Computed values

tetragonal Al4NSb3 (space group I-42m, no. 121), +4.5% strain applied along the [110] axis by r2SCAN-L → total energy per atom referenced to zero strain 13.28 meV/atom, uniaxial stress (+ tensile, − compressive) 4.076 GPa
trigonal InAl2P2Sb (space group P3m1, no. 156), (0001) plane strained biaxially by +3.6% by DFT (r2SCAN) → total energy per atom referenced to zero strain 25.72 meV/atom, average in-plane stress (tensile positive) 4.405 GPa
cubic BaFeO3 (space group Pm-3m, no. 221), (001) plane strained biaxially by -1.5% by PET-OMat-S (machine-learned potential) → total energy per atom referenced to zero strain 4.262 meV/atom, average in-plane stress (tensile positive) -3.518 GPa
Na2PdC2 (space group P-3m1), -2.4% uniaxial strain along [0001] by DFT (r2SCAN) → total energy per atom referenced to zero strain 12.42 meV/atom, uniaxial stress (+ tensile, − compressive) -9.699 GPa
tetragonal K3VO4 (space group I-42m, no. 121), (001) plane strained biaxially by -2% by PET-OMat-S (machine-learned potential) → total energy per atom referenced to zero strain 1.965 meV/atom, average in-plane stress (tensile positive) -0.765 GPa
monoclinic Nb2AsP (space group Pc, no. 7), sheared by +1.8% between the [100] and [010] axes by PET-OMat-S+D3(BJ) (machine-learned potential) → total energy per atom referenced to zero strain 1.164 meV/atom, shear stress component 1.248 GPa
tetragonal Al2NP (space group P-4m2, no. 115), -0.8% strain applied along the [100] axis by DFT (LDA) → total energy per atom referenced to zero strain 0.345 meV/atom, uniaxial stress (+ tensile, − compressive) -0.961 GPa, direction-averaged Drude plasma frequency 1.711 eV, orientation-averaged ρλ product 79.03 10⁻¹⁶ Ω m²
tetragonal CsRbGeCl4 (space group I4mm, no. 107), +1% strain applied along the [110] axis by TPSSh → total energy per atom referenced to zero strain -0.061 meV/atom, uniaxial stress (+ tensile, − compressive) 0.205 GPa
trigonal Ge3SeTe2 (space group P3m1, no. 156), (0001) plane strained biaxially by -1.2% by PET-OMat-S (machine-learned potential) → total energy per atom referenced to zero strain 1.604 meV/atom, average in-plane stress (tensile positive) -0.818 GPa
Ba2Ta2O7 (space group Imma), +3.6% shear strain between [001] and [010] by r2SCAN+D3(BJ)-ATM → total energy per atom referenced to zero strain 6.068 meV/atom, shear stress component 3.661 GPa
rutile SnO2 (space group P42/mnm, no. 136), +1.6% [110] uniaxial strain, lateral dimensions fixed by PET-OMat-S (machine-learned potential) → total energy per atom referenced to zero strain 3.341 meV/atom, uniaxial stress (+ tensile, − compressive) 5.157 GPa
RbMg4P2As (space group P4/mmm), +3.6% uniaxial strain along [100] by DFT (LDA) → total energy per atom referenced to zero strain 8.072 meV/atom, uniaxial stress (+ tensile, − compressive) 3.037 GPa
Zn5S3Te2 (space group C2), -1.5% uniaxial strain along [010] by DFT (LDA) → total energy per atom referenced to zero strain 0.862 meV/atom, uniaxial stress (+ tensile, − compressive) -0.809 GPa
monoclinic ScBiO3 (space group Cc, no. 9), (100) plane strained biaxially by -1.5% by DFT (PBEsol) → total energy per atom referenced to zero strain 3.712 meV/atom, average in-plane stress (tensile positive) -3.013 GPa
zinc-blende CdS, -1.5% strain applied along the [111] axis by DFT (PBEsol) → total energy per atom referenced to zero strain 1.203 meV/atom, uniaxial stress (+ tensile, − compressive) -1.005 GPa
CsRbAl2S4 (space group C2), -1% uniaxial strain along [010] by DFT (PBEsol) → total energy per atom referenced to zero strain 0.174 meV/atom, uniaxial stress (+ tensile, − compressive) -0.194 GPa
orthorhombic AcBr2I (space group Cmcm, no. 63), +3% [010] uniaxial strain, lateral dimensions fixed by DFT (PBEsol) → total energy per atom referenced to zero strain 3.389 meV/atom, uniaxial stress (+ tensile, − compressive) 0.958 GPa
Rb2I2BrCl (space group Cm), +1.12% shear strain between [001] and [010] by DFT (r2SCAN) → total energy per atom referenced to zero strain 0.156 meV/atom, shear stress component 0.102 GPa
Mg5S4Te (space group I-4m2), +1% biaxial strain in the (001) plane by DFT (PBEsol) → total energy per atom referenced to zero strain 0.564 meV/atom, average in-plane stress (tensile positive) 0.363 GPa
monoclinic ZrTi3Si4 (space group Cm, no. 8), +2% strain applied along the [100] axis by MACE-MPA-0 (machine-learned potential) → total energy per atom referenced to zero strain 2.719 meV/atom, uniaxial stress (+ tensile, − compressive) 2.805 GPa
hexagonal WMoS4 (space group P-6m2, no. 187), -2% strain applied along the [11-20] axis by BEEF-vdW → total energy per atom referenced to zero strain 5.218 meV/atom, uniaxial stress (+ tensile, − compressive) -4.244 GPa
hexagonal NaYO2 (space group P63/mmc, no. 194), +2% [11-20] uniaxial strain, lateral dimensions fixed by BLYP → total energy per atom referenced to zero strain 3.405 meV/atom, uniaxial stress (+ tensile, − compressive) 3.862 GPa
tetragonal V2SiO5 (space group I41/amd, no. 141), -1.5% strain applied along the [001] axis by MACE-MPA-0 (machine-learned potential) → total energy per atom referenced to zero strain 1.266 meV/atom, uniaxial stress (+ tensile, − compressive) -2.316 GPa
monoclinic Au4H4SeS3 (space group Cm, no. 8), (100) plane strained biaxially by -1.6% by r2SCAN+D3(BJ)-ATM → total energy per atom referenced to zero strain 0.494 meV/atom, average in-plane stress (tensile positive) -0.264 GPa
orthorhombic Cu2GeS2Se (space group Imm2, no. 44), (001) plane strained biaxially by -0.5% by r2SCAN+D3(BJ)-ATM → total energy per atom referenced to zero strain 0.284 meV/atom, average in-plane stress (tensile positive) -0.482 GPa
tetragonal SiGe3O8 (space group P-4, no. 81), (001) plane strained biaxially by +1.2% by MACE-MPA-0 (machine-learned potential) → total energy per atom referenced to zero strain 0.590 meV/atom, average in-plane stress (tensile positive) 0.476 GPa
rock-salt TiN (space group Fm-3m, no. 225), (001) plane strained biaxially by +0.5% by PET-MAD-S 1.6 (machine-learned potential) → total energy per atom referenced to zero strain 0.889 meV/atom, average in-plane stress (tensile positive) 2.952 GPa
rhombohedral In2Ga2PAs3 (space group R3m, no. 160), (10-10) plane strained biaxially by +2% by DFT (r2SCAN) → total energy per atom referenced to zero strain 8.037 meV/atom, average in-plane stress (tensile positive) 2.511 GPa
Mg2Cd3Te5 (space group R3m), -1% biaxial strain in the (10-10) plane by DFT (r2SCAN) → total energy per atom referenced to zero strain 1.270 meV/atom, average in-plane stress (tensile positive) -0.592 GPa
trigonal RbPtO6Cl (space group P312, no. 149), -1% strain applied along the [0001] axis by r2SCAN+rVV10 → total energy per atom referenced to zero strain 0.317 meV/atom, uniaxial stress (+ tensile, − compressive) -0.716 GPa
tetragonal CaMg2H6 (space group P4/mmm, no. 123), (110) plane strained biaxially by +2.4% by r2SCAN+D3(BJ)-ATM → total energy per atom referenced to zero strain 4.498 meV/atom, average in-plane stress (tensile positive) 2.512 GPa
In2GaP3 (space group I-4m2), -2.25% biaxial strain in the (001) plane by mBEEF → total energy per atom referenced to zero strain 9.166 meV/atom, average in-plane stress (tensile positive) -3.065 GPa